crystal  case  theory  remark  result
CH4* on Al-terminated θ-CuAl2(001)  -  optB88-vdW//rev-vdW-DF2  the same calculation in rev-vdW-DF2 missed its lab check  adsorption energy (negative values indicate binding) -0.15 eV
Hf(NEt2)4 adsorbed on amorphous SiO2 with 2.1 OSiMe3 and 2.1 OH per nm²  coverage 0.69 per nm², intact  ωB97M-V//r²SCAN+rVV10  not checked against measurements; one small patch, and a learned potential made the glass; the surface is metastable, as it has a lower form  E_ads (negative for stable adsorption) -1.13 eV
In(NMe2)3 adsorbed on hydroxylated α-Al2O3(0001), with 15.3 bridging OH per nm²  adsorbed as the whole molecule, 0.73 per square nanometre  rev-vdW-DF2//r²SCAN+rVV10  not checked against measurements; counts from the monomer, though the vapour can be largely dimers  E_ads (negative for stable adsorption) -2.11 eV
MoO2Br2 adsorbed on Si-terminated tetragonal MoSi2(112) precovered with 12.1 O per nm²  1.24 nm² cell  optB88-vdW//rev-vdW-DF2  the same calculation in rev-vdW-DF2 missed its lab check on clean surfaces; the surface itself rearranges; the layer rearranges into a higher form than its reference, and a lower one may exist; it may split as it lands; the layer has a lower arrangement that the search missed; may include a further rebuilding of the surface  adsorption energy (negative values indicate binding) -1.85 eV